DFT results

| Compound | Case | Functional | Remark | Result |
|---|---|---|---|---|
| single-layer WSe₂ with an amorphous Al₂O₃ overlayer | O atom (bonded to 4 Al at 1.78 to 2.05 Å; 3.1 Å into the amorphous Al2O3 from the interface) in a stack | HSE06 on HSE06+D3(BJ) geometries | one small model of the interface | intrinsic-atomic-orbital (IAO) charge of O (ground state) -0.89 e |
| the gas-phase dissociative ionization e⁻ + ZnCl(NC4H8) → ZnCl + NC4H8⁺ (rearranged) + 2 e⁻ | ligand: pyrrolidino | ωB97M-V//ωB97X-D3(BJ) | not checked against measurements | thermochemical threshold energy at 0 K 7.98 eV |
| otherwise H-terminated Si(001)-(2×1) with rebonded SB steps | reaction P(SiH3)3(g) → P(SiH3)2* + SiH3* (dissociative adsorption) at two neighbouring rebonded atoms at a step's foot (bare Si and bare Si), 4.73 nm² surface cell | HSE06-D3(BJ)//r²SCAN+rVV10 | r2SCAN+rVV10 missed its lab check on barriers | activation barrier (from the adsorbed state) 0.08 eV; transition-state energy (relative to the separated reactants) -1.89 eV; reverse barrier 1.37 eV |
| gas-phase dissociative electron attachment e⁻ + RhCp(CO)(CNMe) → Rh(CO)(CNMe)⁻ + Cp | CNMe: methyl isocyanide | r²SCAN-D4//ωB97X-D3(BJ) | not checked against measurements | thermochemical threshold energy at 0 K 1.84 eV |
| an O vacancy near the interface of Hf0.5Zr0.5O2/SiO2 on Si(001) | 2.3 Å into the amorphous SiO2 from interface 3, the second interface of SiO2 with Hf0.5Zr0.5O2, at a site bonded to 2 Si | HSE06 hybrid DFT | one site in one model; includes a wider rearrangement of the stack; not converged with the cell's size; this method missed its lab check; includes rebonding | mass-weighted displacement ΔQ between the charge states (+2/0) 30.8 amu^½ Å |
| the reaction Al(CH3CH(CH2)CH3)3I* → Al(CH3CH(CH2)CH3)3* + I* on Al-terminated Al3Ti(110) | - | harmonic transition-state theory on optB88-vdW//rev-vdW-DF2 | the same calculation in rev-vdW-DF2 missed its lab check on barriers; no saddle was found on the path | log10 of the forward rate constant in s⁻¹ (200 °C) 11.5; log10 of the forward rate constant in s⁻¹ (300 °C) 12.1; log10 of the forward rate constant in s⁻¹ (400 °C) 12.4; log10 of the backward rate constant in s⁻¹ (300 °C, per site at unit coverages) 12.6 |
| otherwise H-terminated Si₀.₇₅Ge₀.₂₅(001)-(2×1), coherently strained to Si (−1.0% strain) | reaction Ge2H6(g) → GeH3* + GeH3* (dissociative adsorption) at the two atoms of one dimer (bare Ge and bare Ge), 2.36 nm² surface cell | r²SCAN+rVV10 | this method missed its lab check on barriers; one random arrangement of the alloy; other bonds change too; the product isn't quite the equation's | reverse barrier 1.03 eV |
| clean silicon (001) 2×1 surface with one germanium atom just beneath the site | reaction GeH4(g) → GeH3* + H* (dissociative adsorption) at the two atoms of one dimer (bare Si and bare Si), 2.36 nm² surface cell | transition-state theory on HSE06-D3(BJ)//r²SCAN+rVV10 | r2SCAN+rVV10 missed its lab check on barriers | log10 of the rate constant of crossing the barrier in s⁻¹ (from the adsorbed state, 800 °C) 10.6; log10 of the rate constant of crossing the barrier in s⁻¹ (from the adsorbed state, 1000 °C) 10.9 |
| excess Cu atom in non-crystalline TaC | largest interstitial voids as initial sites, relaxed, arithmetic mean over sites | RPBE on r²SCAN geometries | not checked against measurements; a learned potential made the glass; the glass settled further at some sites | solution energy (against bulk Cu) 0.03 eV |
| tetragonal HfO₂:Ti (P42/nmc, Ti at 18.8% of cations) | no applied stress, one SQS realization with cell contents Hf₂₆Ti₆O₆₄ | r2SCAN meta-GGA | not checked against measurements; the tetragonal cell is distorted, and is tetragonal only on average | calculated band gap (counting any defect levels) 3.5 eV |
| W (110), bare | reaction HfCp2Me2 → Hf(C5H5)2Me* + Me* (HfCp2Me2 = bis(cyclopentadienyl)dimethylhafnium) at a full inhibitor layer of acetylacetone (enol) (bound by Hacac → C5H7O2* + ½ H2; 2.7 per nm²), lateral cell area 1.48 nm², under 10 Pa of gas | transition-state theory on optB88-vdW//r²SCAN+rVV10 | not checked against measurements; a product has no bond to the surface, and might desorb; from a constrained structure, not a true saddle; other bonds change too; the inhibitors move aside, over an unknown barrier; with estimated vibrations | log10 of the net rate per site in s⁻¹, ignoring competing reactions (150 °C) -22.1; log10 of the net rate per site in s⁻¹, ignoring competing reactions (250 °C) -18.7; log10 of the net rate per site in s⁻¹, ignoring competing reactions (350 °C) -16.5 |
| the gas-phase reaction BMe3(NCMe) → BMe3 + MeCN | NCMe: acetonitrile | ωB97M(2)//PBE0-D3(BJ) | this method missed its lab check | bond dissociation enthalpy at 298 K 15.9 kJ/mol |